Be3Sb2P4 [P21] by r2SCAN+rVV10 → magnetic moment 0.00 Bohr magnetons per atom
CuIrSi₂ [C2/c] by r²SCAN → magnetic moment 0.00 Bohr magnetons per atom